Simulation summary

Calculations on a (001)-oriented BaRuGe surface (P4/nmm) (Ba termination above Ge) with r²SCAN+rVV10 yield a γ_surf of 0.2 J/m².
Calculations on a (100)-oriented cubic Laves phase TbAl2 surface (half a plane of Tb termination above 2 Al) with r2SCAN yield a γ_surf of 1.5 J/m².
Calculations on the (11-20) surface of V3S4 (P63/m) (ending in half a plane of S over V) with r2SCAN yield a γ_surf of 0.6 J/m².
With r2SCAN, we obtain for a (111)-oriented Ni2FeO4 surface (Fd-3m) (half a plane of Ni termination above Fe) a γ_surf of 1.8 J/m².
With r2SCAN, we obtain for a (10-1)-oriented YSnF7 surface (P2_1/c) (YF2 termination above 3 F) a γ_surf of 0.8 J/m².
Calculations on a (110)-oriented CuTe2 surface (Pa-3) (half a plane of Te termination above CuTe, Te and CuTe) with r2SCAN yield a γ_surf of 0.3 J/m².
With r2SCAN, we obtain for a (100)-oriented Pr2Ni2Cd surface (P4/mbm) (half a plane of Cd termination above Ni) a γ_surf of 1.2 J/m².
With r2SCAN, we obtain for a (11-20)-oriented Yb2Sn surface (P6_3/mmc) (Yb2Sn termination above Yb2Sn) a γ_surf of 0.9 J/m².
With r2SCAN, we obtain for a (103)-oriented CaY2Cu3 surface (P4/mmm) (Cu termination above CaY2Cu) a γ_surf of 1.0 J/m².
With r2SCAN, we obtain for a (110)-oriented D1a MoNi4 surface (Ni termination above Ni and Mo) a γ_surf of 2.8 J/m².
Calculations on the (101) surface of Cs2TeO4 (Pnma) (ending in 2 O over Cs) with r2SCAN yield a γ_surf of 0.2 J/m².
With r²SCAN+rVV10, we obtain for the (100) surface of NaAu(CN3S2)2·3H2O (P-1) (ending in HO (out of NSHO2) over 2 H (out of N2H2), 2 N (out of N2H2), NSO (out of NSHO2) and N) a γ_surf of 0.2 J/m².
With r2SCAN, we obtain for a (001)-oriented CuSeO4 surface (P2_1/m) (O (out of SeO) termination above Se (out of SeO) and 2 O) a γ_surf of 0.4 J/m².
With r²SCAN+rVV10, we obtain for a (11-20)-oriented ordered CdSe0.2S0.8 surface (R3m) (Cd5SeS4 termination above Cd5SeS4) a γ_surf of 0.6 J/m².
With r2SCAN, we obtain for the (10-11) surface of CaNi4B (P6/mmm) (ending in half a plane of Ca over Ni) a γ_surf of 1.9 J/m².
With r²SCAN+rVV10, we obtain for the (001) surface of Ba3Al2Se6 (C2/c) (ending in Ba over Se) a γ_surf of 0.6 J/m².
With r²SCAN+rVV10, we obtain for a (21-30)-oriented Ba3N surface (P6_3/mcm) (half a plane of N termination above Ba) a γ_surf of 0.3 J/m².
With r²SCAN+rVV10, we obtain for a (001)-oriented MnTiS4 surface (P2/m) (2 S termination above MnTi) a γ_surf of 0.2 J/m².
Calculations on a (100)-oriented Sr4Ti4O11 surface (Amm2) (half a plane of Sr2O termination above O) with r2SCAN yield a γ_surf of 1.1 J/m².
Calculations on the (0001) surface of RuO3 (P6322) (ending in half a plane of O over Ru) with r2SCAN yield a γ_surf of 0.6 J/m².
Calculations on a (110)-oriented CaSn3 surface (Pm-3m) (half a plane of Sn termination above CaSn) with r2SCAN yield a γ_surf of 0.6 J/m².
Calculations on a (100)-oriented Y2CuGa2 surface (C2/m) (Cu termination above Y) with r2SCAN yield a γ_surf of 1.5 J/m².
Calculations on the (11-20) surface of InAlAs2 (R3m) (ending in InAlAs2 over InAlAs2) with r²SCAN+rVV10 yield a γ_surf of 0.8 J/m².
With r2SCAN, we obtain for the (10-10) surface of Zn4Ta2O9 (P-3c1) (ending in Zn2O2 over O) a γ_surf of 0.9 J/m².